Calculated properties

| compound | symmetry | functional | volume [Å³ per atom] |
|---|---|---|---|
| CdAlAsSe | R3m | OFR2 | 25.1 |
| CaRhBi2 | P4/nmm | r2SCAN | 25.7 |